Simulation summary

Calculations on Si_N (site 6 of 6) in trigonal Ga₅AlN₆ in P3m1, trigonal (doped with 5.56% silicon) with vdW-DF-cx (remark: doubtful: the moment doesn't fit the electron count, so bands are partly filled on this k-mesh) yield a computed maximum bandgap in the neighbourhood of the Fermi energy of 0.630 eV and a computed energy gap between occupied and unoccupied states of 0.000 eV.

With r²SCAN+D4, we obtain for V_Eu⁰ in cubic EuB₆ in Pm-3m, cubic (calculated in a cell of 28 atoms) (remark: doubtful) a mean density of states in a window of roughly ±0.4 eV centred on E_F of 0.276 states/eV per atom and a spin polarisation of the electronic states near the Fermi level of 72.43 %.

Calculations on a sheet of Hf2ZrS4Te2 in C2/m (2 layers) with revPBE yield an electron affinity of 4.94 eV.

With DFT (PBEsol), we obtain for Sb_Te⁰ (site 1 of 4) in trigonal PbSb₄Te₇ in P-3m1, trigonal (pure-element reservoirs, 36-atom supercell) (remark: doubtful: it includes the strain energy of another functional's geometry) an E_form of 0.68 eV.